Relaxed structures from a DFT study of interstitial H at the As core of the perfect 60° dislocation in GaAs (F-43m)

They can include metastable forms and reference structures, such as a clean host or a free molecule. Learned potentials proposed many of the starting structures, and made any amorphous part.

The defect in the dipole's cell (As288Ga288H, charge -3), relaxed in r2SCAN:
577
Lattice="18.9511 -19.7375 -0.8986 22.6495 19.7375 0.508 0 0 16.0337" pbc="T T T"
As 24.77 -0.436 -0.215
As 11.226 -0.82 -0.073
As 23.008 -3.713 0.01
Ga 18.344 -2.876 0.002
Ga 25.315 -2.863 0.013
Ga 23.178 -6.171 0.136
As 16.106 -3.755 0.088
As 20.643 -16.858 0.196
Ga 23.017 -16.022 0.196
As 23.19 -13.555 0.226
Ga 25.554 -12.757 0.247
As 25.61 -10.267 0.222
Ga 20.923 -9.455 0.214
As 20.87 -6.995 0.158
As 27.966 -6.902 0.199
Ga 16.267 -6.201 0.222
As 30.355 -3.396 0.171
Ga 16.113 -16.048 0.253
As 16.274 -13.591 0.316
Ga 18.573 -12.746 0.255
As 18.619 -10.289 0.259
Ga 27.958 -9.417 0.267
Ga 30.308 -5.94 0.269
Ga 14.066 -9.494 0.379
As 14.013 -7.068 0.383
Ga 11.647 -3.197 0.392
As 11.783 -10.295 0.507
Ga 32.932 -2.7 0.458
Ga 9.463 -6.399 0.617
As 40.444 -0.436 0.645
As 33.612 -0.316 0.621
Ga 35.962 0.41 0.635
As 7.15 -7.062 0.724
As 9.434 -4.01 0.74
As 36.467 2.849 0.821
Ga 5.164 -2.858 0.876
Ga 1.2 0.444 1.037
Ga 32.113 3.954 1.009
Ga 34.434 7.032 0.953
As 5.702 -0.436 1.061
Ga 8.094 0.369 1.116
As 8.816 2.756 1.135
As 32.126 6.352 1.059
Ga 30.254 0.868 1.176
Ga 29.807 10.266 1.169
H 10.929 -0.283 1.314
As 29.838 3.251 1.268
Ga 11.364 3.486 1.329
As 11.322 6.024 1.26
Ga 13.66 6.944 1.348
Ga 27.549 7.094 1.282
As 13.664 9.461 1.278
As 27.509 9.511 1.281
As 16.07 12.765 1.346
Ga 25.327 13.593 1.346
Ga 25.466 3.724 1.425
As 18.414 6.153 1.427
As 25.312 6.178 1.375
Ga 20.721 6.981 1.423
As 20.674 9.443 1.386
Ga 16.009 10.282 1.355
Ga 22.978 10.279 1.363
As 23.028 12.737 1.381
Ga 18.427 13.563 1.393
As 18.63 16.023 1.446
As 25.5 16.045 1.416
As 16.272 2.846 1.5
As 23.218 2.86 1.536
Ga 18.577 3.689 1.524
Ga 20.997 16.867 1.459
As 14.44 -0.527 1.593
Ga 16.689 0.401 1.682
As 21.354 -0.441 1.77
As 28.244 -0.307 1.801
Ga 23.612 0.417 1.76
As 19.517 -3.718 2.027
Ga 21.796 -2.88 1.987
As 26.606 -3.639 2.053
Ga 14.942 -2.932 2.07
Ga 28.938 -2.688 2.088
As 17.2 -16.887 2.243
Ga 19.528 -16.025 2.209
Ga 22.036 -12.733 2.231
As 22.092 -10.267 2.22
Ga 24.424 -9.446 2.217
As 17.417 -7.018 2.226
As 24.39 -6.972 2.154
Ga 19.697 -6.173 2.155
Ga 26.717 -6.113 2.177
As 19.707 -13.565 2.252
Ga 15.163 -12.751 2.332
As 29.123 -10.303 2.291
Ga 17.476 -9.468 2.269
As 31.479 -6.867 2.3
As 15.194 -10.311 2.367
Ga 12.869 -6.283 2.407
Ga 33.859 -6.104 2.443
As 12.761 -3.86 2.409
Ga 10.635 -9.534 2.535
As 34.023 -3.631 2.484
Ga 32.324 0.682 2.521
As 10.611 -7.131 2.595
Ga 36.45 -2.859 2.555
As 36.996 -0.435 2.652
Ga 39.36 0.413 2.661
Ga 6.071 -6.214 2.757
Ga 8.451 -3.101 2.801
Ga 35.41 3.749 2.833
As 6.153 -3.78 2.854
As 35.525 6.184 2.93
As 2.28 -0.413 3.033
As 33.133 3.007 2.956
As 9.034 -0.734 3.108
Ga 4.648 0.445 3.074
As 5.201 2.869 3.095
Ga 7.643 3.631 3.142
Ga 30.985 7.102 3.092
As 7.762 6.12 3.158
Ga 10.141 6.911 3.244
As 30.962 9.51 3.15
Ga 28.739 3.954 3.273
As 28.69 6.359 3.286
Ga 12.492 10.346 3.26
Ga 26.389 10.316 3.302
As 26.42 12.75 3.337
As 12.695 2.723 3.351
As 14.888 6.133 3.374
As 21.887 6.158 3.435
Ga 17.217 6.972 3.417
Ga 24.168 7 3.382
As 17.187 9.446 3.368
As 24.114 9.453 3.361
Ga 19.515 10.265 3.39
As 19.577 12.729 3.395
Ga 21.902 13.565 3.396
Ga 24.431 16.893 3.438
Ga 13.17 0.268 3.499
As 26.586 2.929 3.463
Ga 15.009 3.652 3.465
Ga 22.055 3.701 3.524
As 22.102 16.022 3.452
As 19.779 2.858 3.552
As 17.894 -0.444 3.736
Ga 20.159 0.411 3.734
Ga 27.051 0.511 3.732
As 24.819 -0.415 3.805
As 23.016 -3.702 4.018
Ga 18.337 -2.878 4.01
Ga 25.325 -2.852 4.016
Ga 23.183 -6.164 4.143
As 16.098 -3.752 4.098
As 20.642 -16.858 4.203
Ga 23.018 -16.022 4.205
As 23.189 -13.556 4.234
As 25.609 -10.268 4.231
Ga 20.924 -9.452 4.222
As 20.873 -6.99 4.166
As 27.961 -6.906 4.204
Ga 16.265 -6.197 4.229
As 30.332 -3.411 4.162
Ga 16.099 -16.049 4.254
As 16.268 -13.591 4.321
Ga 25.553 -12.757 4.257
Ga 18.569 -12.746 4.262
As 18.62 -10.288 4.267
Ga 27.956 -9.419 4.276
Ga 30.302 -5.954 4.27
Ga 14.063 -9.496 4.386
As 14.011 -7.07 4.393
Ga 11.636 -3.018 4.428
As 11.139 -0.644 4.396
As 11.781 -10.303 4.515
Ga 32.868 -2.699 4.47
Ga 9.471 -6.38 4.629
As 33.411 -0.263 4.562
Ga 35.844 0.435 4.623
As 7.16 -7.054 4.736
As 40.444 -0.439 4.651
As 9.469 -3.995 4.755
As 36.44 2.857 4.818
Ga 5.165 -2.856 4.886
Ga 1.203 0.444 5.044
Ga 32.138 3.94 4.989
Ga 34.434 7.023 4.957
As 5.714 -0.442 5.072
Ga 8.126 0.353 5.089
As 8.823 2.753 5.142
As 32.125 6.338 5.067
As 29.888 3.144 5.231
Ga 29.814 10.272 5.18
Ga 11.365 3.467 5.314
As 11.321 6.016 5.267
Ga 27.552 7.103 5.301
As 13.662 9.46 5.285
As 27.514 9.519 5.298
As 18.414 6.151 5.436
As 25.312 6.191 5.391
Ga 13.656 6.942 5.353
Ga 20.72 6.98 5.434
As 20.675 9.441 5.396
Ga 16.007 10.281 5.361
Ga 22.978 10.277 5.373
As 23.03 12.734 5.391
As 16.07 12.765 5.351
Ga 18.427 13.562 5.4
Ga 25.329 13.59 5.359
As 25.503 16.041 5.426
As 16.269 2.842 5.508
Ga 18.574 3.687 5.533
Ga 25.45 3.742 5.458
As 18.628 16.022 5.451
Ga 20.996 16.863 5.465
As 14.454 -0.533 5.59
As 23.213 2.862 5.551
Ga 16.687 0.398 5.699
As 21.359 -0.439 5.778
As 28.263 -0.351 5.788
Ga 23.62 0.42 5.764
As 19.518 -3.715 6.034
Ga 21.798 -2.878 5.995
Ga 30.261 0.905 6.042
As 26.607 -3.645 6.061
Ga 14.932 -2.927 6.087
Ga 28.959 -2.752 6.115
As 17.188 -16.887 6.244
Ga 19.521 -16.025 6.213
Ga 22.034 -12.732 6.239
As 22.091 -10.266 6.228
Ga 24.423 -9.445 6.226
As 17.418 -7.014 6.233
As 24.391 -6.971 6.162
Ga 19.697 -6.17 6.163
Ga 26.72 -6.12 6.186
As 19.704 -13.565 6.258
Ga 15.17 -12.744 6.342
As 29.122 -10.305 6.298
Ga 17.477 -9.463 6.277
As 31.479 -6.87 6.304
As 15.196 -10.306 6.374
Ga 12.866 -6.275 6.413
Ga 33.857 -6.103 6.444
As 12.751 -3.86 6.4
Ga 10.635 -9.536 6.545
As 34.019 -3.623 6.473
As 10.612 -7.134 6.604
Ga 36.447 -2.855 6.555
As 36.952 -0.423 6.621
Ga 39.336 0.415 6.647
Ga 32.575 0.703 6.696
Ga 6.072 -6.212 6.767
Ga 8.456 -3.093 6.801
As 6.158 -3.779 6.863
Ga 35.445 3.768 6.851
As 35.531 6.197 6.943
As 2.288 -0.413 7.035
As 33.158 3.067 6.979
As 9.051 -0.728 7.103
Ga 4.655 0.441 7.074
As 5.203 2.867 7.102
Ga 7.646 3.627 7.145
Ga 30.996 7.094 7.104
As 7.762 6.117 7.166
Ga 10.142 6.907 7.249
As 30.964 9.502 7.159
As 12.683 2.715 7.349
Ga 28.775 3.907 7.264
As 28.711 6.318 7.279
Ga 12.491 10.342 7.268
Ga 26.393 10.31 7.321
As 14.883 6.129 7.381
As 21.888 6.157 7.447
Ga 17.212 6.968 7.423
Ga 24.168 7.003 7.4
As 17.185 9.442 7.373
As 24.114 9.454 7.375
Ga 19.512 10.263 7.397
As 19.576 12.727 7.4
As 26.423 12.746 7.35
Ga 21.902 13.563 7.402
Ga 24.432 16.895 7.442
Ga 13.15 0.254 7.474
As 26.605 2.916 7.467
Ga 14.997 3.646 7.468
Ga 22.056 3.7 7.542
As 22.104 16.02 7.456
As 19.779 2.858 7.564
As 17.902 -0.442 7.748
Ga 20.168 0.411 7.747
As 24.833 -0.426 7.807
Ga 27.064 0.499 7.759
As 23.019 -3.703 8.027
Ga 18.338 -2.877 8.019
Ga 25.332 -2.864 8.031
As 16.1 -3.752 8.107
As 20.64 -16.857 8.206
Ga 23.015 -16.022 8.207
As 23.188 -13.556 8.241
As 25.608 -10.269 8.239
Ga 20.925 -9.45 8.231
As 20.874 -6.989 8.174
As 27.962 -6.909 8.214
Ga 16.264 -6.195 8.238
Ga 23.184 -6.165 8.152
As 30.347 -3.426 8.186
Ga 16.111 -16.045 8.267
As 16.272 -13.588 8.331
Ga 25.553 -12.759 8.263
Ga 18.572 -12.743 8.272
As 18.62 -10.285 8.275
Ga 27.956 -9.423 8.284
Ga 30.307 -5.97 8.283
Ga 14.063 -9.495 8.394
As 14.011 -7.07 8.396
Ga 11.642 -3.025 8.424
As 11.138 -0.653 8.408
As 11.781 -10.304 8.525
Ga 32.891 -2.737 8.483
Ga 9.469 -6.38 8.635
As 40.447 -0.438 8.631
As 7.159 -7.062 8.743
As 33.529 -0.318 8.666
Ga 35.929 0.435 8.659
As 9.47 -3.996 8.757
As 36.454 2.864 8.84
Ga 5.164 -2.854 8.89
Ga 1.203 0.445 9.035
Ga 32.134 3.937 9.036
Ga 34.435 7.022 8.974
As 5.713 -0.442 9.08
Ga 8.129 0.343 9.079
As 32.126 6.335 9.087
As 8.819 2.748 9.15
Ga 29.813 10.263 9.189
As 29.892 3.115 9.264
Ga 11.357 3.463 9.313
As 11.319 6.012 9.274
Ga 27.574 7.051 9.315
As 13.661 9.456 9.293
As 27.523 9.481 9.303
As 16.071 12.759 9.349
As 18.409 6.15 9.443
As 25.319 6.178 9.4
Ga 13.653 6.939 9.36
Ga 20.716 6.98 9.442
As 20.671 9.441 9.403
Ga 16.006 10.277 9.365
Ga 22.973 10.278 9.383
As 23.027 12.736 9.399
Ga 18.426 13.56 9.403
Ga 25.324 13.598 9.363
As 18.631 16.022 9.447
As 25.5 16.047 9.432
As 16.262 2.84 9.512
Ga 18.566 3.686 9.54
Ga 25.478 3.729 9.482
Ga 20.998 16.865 9.466
As 14.444 -0.537 9.591
As 23.232 2.858 9.56
Ga 16.675 0.394 9.701
As 21.38 -0.437 9.785
As 28.286 -0.356 9.815
Ga 23.648 0.416 9.783
As 19.521 -3.714 10.042
Ga 21.801 -2.878 10.006
As 26.614 -3.647 10.077
Ga 14.932 -2.925 10.094
Ga 28.969 -2.76 10.138
Ga 30.304 0.873 10.09
Ga 19.531 -16.022 10.221
Ga 22.037 -12.73 10.246
As 22.093 -10.265 10.236
Ga 24.425 -9.446 10.234
As 17.418 -7.013 10.242
As 24.392 -6.971 10.171
Ga 19.699 -6.169 10.171
Ga 26.723 -6.122 10.197
As 17.204 -16.882 10.255
As 19.709 -13.562 10.266
As 29.122 -10.308 10.306
Ga 17.478 -9.462 10.286
As 31.481 -6.879 10.317
Ga 15.172 -12.746 10.352
As 15.198 -10.309 10.38
Ga 12.866 -6.285 10.418
Ga 33.864 -6.127 10.449
As 12.755 -3.871 10.398
As 34.043 -3.657 10.477
Ga 10.632 -9.541 10.555
As 10.61 -7.138 10.61
Ga 36.469 -2.866 10.563
As 37.043 -0.443 10.625
Ga 39.394 0.416 10.648
Ga 32.622 0.7 10.735
Ga 6.069 -6.212 10.769
Ga 8.453 -3.097 10.8
As 6.154 -3.779 10.867
Ga 35.445 3.768 10.874
As 2.274 -0.41 11.04
As 33.159 3.069 11.019
As 35.533 6.196 10.958
As 9.045 -0.732 11.109
Ga 4.641 0.442 11.073
As 5.196 2.866 11.107
Ga 7.639 3.626 11.147
Ga 30.992 7.086 11.126
As 7.76 6.115 11.173
As 30.962 9.495 11.17
As 28.724 6.268 11.303
Ga 10.14 6.904 11.256
Ga 12.491 10.337 11.278
Ga 26.388 10.314 11.307
As 26.419 12.749 11.347
As 12.68 2.718 11.353
Ga 28.821 3.839 11.372
As 14.881 6.129 11.389
As 21.886 6.156 11.45
Ga 17.211 6.969 11.431
Ga 24.168 6.997 11.405
As 17.183 9.444 11.381
As 24.113 9.451 11.377
Ga 19.51 10.264 11.405
As 19.573 12.729 11.407
Ga 21.898 13.566 11.409
Ga 24.427 16.897 11.448
Ga 13.145 0.261 11.471
As 26.621 2.897 11.492
Ga 14.996 3.647 11.475
Ga 22.057 3.699 11.545
As 22.1 16.024 11.463
As 19.778 2.858 11.565
As 17.902 -0.445 11.742
Ga 20.165 0.411 11.743
As 24.856 -0.425 11.827
Ga 27.107 0.48 11.816
As 23.021 -3.703 12.035
Ga 18.336 -2.879 12.026
Ga 25.334 -2.864 12.047
As 16.095 -3.75 12.117
As 20.644 -16.856 12.217
Ga 23.016 -16.021 12.216
As 23.189 -13.556 12.249
As 25.61 -10.27 12.247
Ga 20.927 -9.451 12.239
As 20.874 -6.99 12.182
As 27.964 -6.909 12.226
Ga 16.263 -6.196 12.247
Ga 23.184 -6.165 12.161
As 30.358 -3.424 12.203
Ga 16.118 -16.044 12.277
As 16.277 -13.587 12.341
Ga 25.553 -12.759 12.271
Ga 18.576 -12.743 12.28
As 18.622 -10.285 12.283
Ga 27.957 -9.422 12.293
Ga 30.311 -5.964 12.293
Ga 14.062 -9.51 12.401
As 14.015 -7.086 12.396
Ga 11.645 -3.037 12.413
As 11.137 -0.664 12.402
As 11.777 -10.314 12.534
Ga 32.922 -2.76 12.478
Ga 9.468 -6.385 12.64
As 33.666 -0.381 12.605
Ga 36.013 0.421 12.643
As 7.157 -7.057 12.748
As 40.458 -0.438 12.654
As 9.47 -3.998 12.756
Ga 5.155 -2.858 12.892
As 36.468 2.861 12.851
Ga 34.422 7.009 12.989
As 5.692 -0.443 13.085
Ga 8.101 0.349 13.063
Ga 1.208 0.446 13.053
Ga 32.086 3.902 13.083
As 32.115 6.309 13.103
As 8.809 2.745 13.156
Ga 29.809 10.269 13.192
Ga 11.346 3.461 13.312
As 11.32 6.012 13.282
Ga 27.554 7.09 13.29
As 13.661 9.458 13.303
As 27.511 9.509 13.293
As 29.902 2.963 13.368
As 25.317 6.172 13.401
Ga 13.653 6.941 13.368
Ga 20.718 6.98 13.449
As 20.672 9.442 13.41
Ga 16.008 10.277 13.377
Ga 22.975 10.279 13.387
As 23.024 12.737 13.405
As 16.071 12.758 13.365
Ga 18.427 13.558 13.414
Ga 25.323 13.592 13.368
As 25.493 16.043 13.439
As 16.265 2.84 13.518
Ga 18.57 3.687 13.545
Ga 25.475 3.716 13.496
As 18.411 6.152 13.45
As 18.637 16.019 13.463
Ga 21.002 16.866 13.479
As 14.455 -0.531 13.595
As 23.223 2.859 13.561
Ga 16.694 0.393 13.702
As 21.355 -0.442 13.782
Ga 23.615 0.414 13.773
As 28.332 -0.347 13.858
As 19.518 -3.717 14.049
Ga 21.797 -2.881 14.011
As 26.607 -3.655 14.089
Ga 14.94 -2.923 14.112
Ga 28.953 -2.737 14.137
Ga 19.532 -16.024 14.232
As 22.091 -10.268 14.245
Ga 24.423 -9.449 14.242
As 17.418 -7.016 14.249
As 24.388 -6.977 14.18
Ga 19.698 -6.172 14.18
Ga 26.716 -6.124 14.207
As 17.205 -16.885 14.267
As 19.709 -13.565 14.276
Ga 22.037 -12.733 14.256
As 29.123 -10.306 14.316
Ga 17.478 -9.465 14.294
As 31.481 -6.87 14.33
Ga 15.174 -12.745 14.362
As 15.197 -10.306 14.393
Ga 12.875 -6.311 14.416
As 12.767 -3.898 14.382
Ga 33.864 -6.118 14.464
As 34.043 -3.648 14.5
Ga 10.632 -9.538 14.56
As 10.61 -7.136 14.616
Ga 36.469 -2.863 14.573
Ga 32.681 0.608 14.595
As 37.039 -0.443 14.657
Ga 39.388 0.413 14.67
Ga 30.316 0.777 14.66
Ga 6.064 -6.22 14.776
Ga 8.438 -3.13 14.796
As 6.138 -3.786 14.874
Ga 35.436 3.764 14.884
As 33.173 3.015 15.018
As 35.538 6.193 14.965
As 8.927 -0.732 15.13
As 2.275 -0.411 15.058
Ga 4.64 0.448 15.087
As 5.196 2.869 15.117
Ga 30.977 7.103 15.12
Ga 7.637 3.625 15.157
As 7.761 6.115 15.182
As 30.96 9.509 15.173
Ga 28.776 3.961 15.274
As 28.683 6.361 15.286
Ga 10.139 6.906 15.263
Ga 12.491 10.344 15.288
Ga 26.388 10.308 15.318
As 12.688 2.767 15.379
As 14.888 6.14 15.398
Ga 17.219 6.975 15.442
Ga 24.17 6.999 15.405
As 17.187 9.448 15.393
As 24.112 9.452 15.384
Ga 19.514 10.267 15.415
As 19.575 12.731 15.42
As 26.416 12.744 15.357
Ga 21.9 13.567 15.42
Ga 13.321 0.387 15.516
As 26.628 2.882 15.487
Ga 15.023 3.666 15.489
Ga 22.054 3.697 15.549
As 21.888 6.156 15.458
As 22.1 16.025 15.477
Ga 24.428 16.895 15.461
As 19.777 2.858 15.573
As 17.901 -0.443 15.757
Ga 20.167 0.412 15.756
Ga 27.019 0.416 15.774
